Calculated properties

1. Na2InGaSn4 [I-42d]: HSE06 hybrid DFT calculated direct band gap 0.88 eV